First-principles data

| formula | system | method | remark | result |
|---|---|---|---|---|
| SiO₂(101) (α-cristobalite, single SiOH: 4.9 nm⁻²) | surface O atom (bonded to H and Si, and to Ni of the adsorbate; 0.3 Å below the adsorbate-free surface's top heavy atom) beside the adsorbed product of the step O-Ni(C5H5)* + H2S → O-Ni(SH)* + CpH (earlier: NiCp2 binds at O-H and loses Cp as CpH), surface concentration Γ = 0.61 nm⁻² | PBEsol ΔSCF on r²SCAN+rVV10 geometries | its lab check passed, but had no case like this; the product may have lower forms | O 1s binding energy (referenced to the vacuum level of the adsorbate-free surface, calibrated to one measured line) 539.64 eV; ΔBE(O 1s) vs. the substrate peak 1.70 eV |
| hydroxylated monoclinic HfO2(-111), with 2.3 terminal OH and 2.3 bridging OH per nm² | O atom (in C8H19HfO3; bonded to H and Hf, and to Hf of the surface) of the adsorbed product of the step O-Hf(OtBu)3* + H2O → O-Hf(OH)(OtBu)2* + tBuOH (earlier: Hf(OtBu)4 binds at O-H and loses OtBu as tBuOH), coverage 0.76 per nm² | r²SCAN ΔSCF on r²SCAN+rVV10 geometries | its lab check passed, but had no case like this; the product may have lower forms | O 1s binding energy (referenced to the vacuum level of the adsorbate-free surface, calibrated to one measured line) 537.37 eV; ΔBE(O 1s) vs. the substrate peak 2.16 eV; O 1s initial-state shift vs. the substrate line 1.01 eV; final-state term of ΔE_B(O 1s) relative to the substrate peak 1.15 eV |